First-principles data

Compound & Symmetry & Case & Functional & Result \\
\hline
NbVC & C2/m & neutral C-site vacancy (v$_{C}$) (next to 4 Nb and 2 V), 36-atom simulation cell & optPBE-vdW & density of states within about 0.4 eV of the Fermi level 0.701 states/eV per atom \\
Ni$_{3}$Sn$_{4}$ & R$\bar{3}$m & neutral antisite Ni on the Sn sublattice (Ni$_{Sn}$) (6-fold site), 28-atom simulation cell & GGA-PBEsol & density of states within about 0.4 eV of the Fermi level 0.523 states/eV per atom \\
Au$_{5}$Ag & P$\bar{6}$m2 & substitutional Ga on the Au site (Ga$_{Au}$) (site 3 of 3), dopant: Ga, 2.22% & r²SCAN & density of states within about 0.4 eV of the Fermi level 0.274 states/eV per atom \\
ordered W$_{0.25}$Mo$_{0.75}$P$_{1.5}$As$_{0.5}$ & Cm & substitutional Se on the P site (Se$_{P}$) (site 2 of 6), sublattice concentration 1/18 & optB88-vdW & density of states within about 0.4 eV of the Fermi level 0.227 states/eV per atom \\
Zr$_{4}$GaCo & I422 & - & WC & density of states within about 0.4 eV of the Fermi level 1.269 states/eV per atom \\
Ca2RuZn3 & R-3m & - & SG4 & density of states within about 0.4 eV of the Fermi level 0.513 states/eV per atom \\
NiAs-type TiSe & P6$_{3}$/mmc & substitutional Pd on the Ti site (Pd$_{Ti}$), sublattice concentration 1/18 & r2SCAN-L & density of states within about 0.4 eV of the Fermi level 0.783 states/eV per atom \\
La2Ir4CuP3 & P-4m2 & Ca substituting for La, 1 in 6 & r2SCAN+D3(BJ)-ATM & density of states within about 0.4 eV of the Fermi level 0.332 states/eV per atom \\
Nb$_{2}$RhCo$_{2}$ & P4/mbm & substitutional Ni on the Rh site (Ni$_{Rh}$), sublattice concentration 1/6 & r2SCAN+rVV10 & density of states within about 0.4 eV of the Fermi level 0.759 states/eV per atom \\
MgAgPdAl2 & P-1 & - & r²SCAN & density of states within about 0.4 eV of the Fermi level 0.252 states/eV per atom; energy of mixing from MgAg2Al2 and MgPd2Al2 in the C2/m structure -21.29 meV/atom \\
theta-TaN & - & - & HSE12s & density of states within about 0.4 eV of the Fermi level 0.025 states/eV per atom \\
Zr$_{5}$AlPb$_{2}$ & C2/c & - & GGA-PBEsol & density of states within about 0.4 eV of the Fermi level 0.958 states/eV per atom \\
TiTa$_{3}$ & P4/mmm & neutral Ti-site vacancy (V$_{Ti}$), 32-atom simulation cell & r²SCAN & density of states within about 0.4 eV of the Fermi level 1.286 states/eV per atom \\
PuH$_{3}$ & P$\bar{3}$m1 & substitutional Zr on the Pu site (Zr$_{Pu}$), sublattice concentration 1/12 & HSE & density of states within about 0.4 eV of the Fermi level 0.041 states/eV per atom; spin polarisation near the Fermi level -1.58 %; net spin moment of the cell 4.88 μB; largest spin moment on one atom 4.123 μB \\
ordered Sr$_{0.5}$Ca$_{0.5}$ZnSi & P$\bar{3}$m1 & - & OFR2 & density of states within about 0.4 eV of the Fermi level 0.254 states/eV per atom \\
Sc$_{3}$Au$_{2}$Cu & P$\bar{3}$m1 & substitutional Hf on the Sc site (Hf$_{Sc}$) (next to 4 Au and 4 Cu), dopant: Hf, 16.7% & WC & density of states within about 0.4 eV of the Fermi level 0.889 states/eV per atom \\